Simulation summary

| formula | space group | system | functional | result | experiment |
|---|---|---|---|---|---|
| La2Th2O7 | Fd-3m | - | r²SCAN+rVV10 | density 7.75 g/cm³; energy above competing phases 128 meV/atom; cohesive energy 7.63 eV/atom | - |
| Sr3La5Al8O24 (strontium lanthanum aluminum oxide) | Pm-3m | - | r2SCAN | density 5.93 g/cm³; energy above competing phases 34 meV/atom; cohesive energy 6.38 eV/atom; states at Fermi level 0.42 per eV per atom | - |
| Os-Ir-Al compound OsIrAl3 | I4mm | - | r2SCAN | density 11.24 g/cm³; energy above competing phases 56 meV/atom; cohesive energy 5.95 eV/atom; states at Fermi level 0.21 per eV per atom | - |
| CsLaSi2Te2O12 | P-3 | - | r²SCAN+rVV10 | density 5.06 g/cm³; energy above competing phases 44 meV/atom; cohesive energy 5.25 eV/atom | - |
| PbMgO3 (lead magnesium oxide) | R-3 | - | r2SCAN | density 7.61 g/cm³; cohesive energy 4.38 eV/atom | - |
| ThUO4 | P4/mmm | - | r2SCAN | density 10.44 g/cm³; energy above competing phases 27 meV/atom; cohesive energy 7.71 eV/atom | - |
| ScTaIr2SnTe | P-4m2 | - | r2SCAN | density 11.65 g/cm³; energy above competing phases 119 meV/atom; cohesive energy 6.06 eV/atom | - |
| hingganite-(Y) (YBeSiO4(OH)) | - | - | r2SCAN | density 3.87 g/cm³; energy above competing phases -31 meV/atom; cohesive energy 6.25 eV/atom | density 3.88 g/cm³ (hingganite) |
| SrIrO4 (strontium iridium oxide) | C2/c | - | r2SCAN | density 6.32 g/cm³; energy above competing phases 22 meV/atom; cohesive energy 5.00 eV/atom | - |
| SnGe6As | P-3m1 | - | r2SCAN | density 5.41 g/cm³; energy above competing phases 21 meV/atom; cohesive energy 3.67 eV/atom; states at Fermi level 0.10 per eV per atom | - |
| Li3SbS4 | Pmn21 | - | r²SCAN+rVV10 | density 2.61 g/cm³; energy above competing phases -22 meV/atom; cohesive energy 3.48 eV/atom | - |
| Ti-Co-Bi compound TiCoBi | F-43m | - | r2SCAN | density 9.78 g/cm³; cohesive energy 4.17 eV/atom | - |
| Sc-Co-Cd compound Sc4Co3Cd3 | P4/mmm | - | r2SCAN | density 6.43 g/cm³; energy above competing phases 31 meV/atom; cohesive energy 3.63 eV/atom; states at Fermi level 0.22 per eV per atom | - |
| ZnSiTeO6 | P42nm | - | r2SCAN | density 5.97 g/cm³; energy above competing phases 102 meV/atom; cohesive energy 4.57 eV/atom | - |
| ordered Cs0.5K0.5Se | Pmmn | - | r²SCAN+rVV10 | density 3.34 g/cm³; energy above competing phases 46 meV/atom; cohesive energy 2.87 eV/atom | - |
| Gd24Ga8O47 (gadolinium gallium oxide) | Pm | - | r2SCAN | density 7.63 g/cm³; energy above competing phases 17 meV/atom; cohesive energy 6.53 eV/atom | - |
| Cr3B2 (chromium boride) | P4/mbm | - | r2SCAN | density 6.64 g/cm³; energy above competing phases 34 meV/atom; cohesive energy 4.87 eV/atom; states at Fermi level 0.66 per eV per atom | Cr3B2 (phase not stated): density 6.13 g/cm³ (pycnometry) |
| Pd9S | I4/mmm | no spin | r²SCAN+rVV10 | density 10.65 g/cm³; cohesive energy 4.36 eV/atom; states at Fermi level 1.575 per eV per atom | - |
| Mg3TaN4 (magnesium tantalum nitride) | I4/mmm | - | r2SCAN | density 6.24 g/cm³; energy above competing phases 161 meV/atom; cohesive energy 5.05 eV/atom; states at Fermi level 0.44 per eV per atom | - |
| Ta4Ni2Pt3 | I4/mmm | - | r2SCAN | density 16.95 g/cm³; energy above competing phases 77 meV/atom; cohesive energy 6.96 eV/atom; states at Fermi level 0.75 per eV per atom | - |
| Li-Pd-Zn compound Li2PdZn | F-43m | - | r2SCAN | density 5.58 g/cm³; energy above competing phases -34 meV/atom; cohesive energy 2.60 eV/atom; states at Fermi level 0.30 per eV per atom | - |
| Pt-Ag-Au compound Pt4Ag3Au5 | Cm | - | r2SCAN | density 17.49 g/cm³; energy above competing phases 7 meV/atom; cohesive energy 4.08 eV/atom; states at Fermi level 0.39 per eV per atom | - |
| ThMg34B70 (thorium magnesium boride) | P6/m | - | r2SCAN | density 2.96 g/cm³; energy above competing phases 26 meV/atom; cohesive energy 4.91 eV/atom; states at Fermi level 0.22 per eV per atom | - |
| Hf3Tl2GaB3 (hafnium thallium gallium boride) | P321 | - | PBEsol | density 12.14 g/cm³; energy above competing phases 126 meV/atom; states at Fermi level 0.44 per eV per atom | - |
| Hf2V2WO12 (hafnium vanadium tungsten oxide) | Pbcn | - | r2SCAN | density 4.67 g/cm³; energy above competing phases 5 meV/atom; cohesive energy 6.70 eV/atom | - |
| Co6B2As | Immm | - | r2SCAN | density 8.60 g/cm³; energy above competing phases 112 meV/atom; cohesive energy 4.91 eV/atom; states at Fermi level 0.52 per eV per atom | - |
| Zn2Mo3O8 | P63mc | - | r2SCAN | density 6.36 g/cm³; energy above competing phases -31 meV/atom; cohesive energy 5.27 eV/atom | - |
| 2H-CuInO2 | P63/mmc | - | r2SCAN | density 6.39 g/cm³; energy above competing phases 21 meV/atom; cohesive energy 4.32 eV/atom | - |
| HgCo3Si4O11Cl2 | Cm | - | r²SCAN+U+rVV10 | density 4.46 g/cm³; energy above competing phases 75 meV/atom | - |
| Sc-Ag-In compound ScAg3In2 | P-62m | - | r2SCAN | density 8.32 g/cm³; energy above competing phases 148 meV/atom; cohesive energy 3.01 eV/atom; states at Fermi level 0.50 per eV per atom | - |
| BaSrAlSbO6 | F-43m | - | r2SCAN | density 6.39 g/cm³; energy above competing phases 29 meV/atom; cohesive energy 5.44 eV/atom | - |
| Ta2W2As (tantalum tungsten arsenide) | I4/mmm | - | r2SCAN | density 16.20 g/cm³; energy above competing phases 317 meV/atom; cohesive energy 6.95 eV/atom; states at Fermi level 0.76 per eV per atom | - |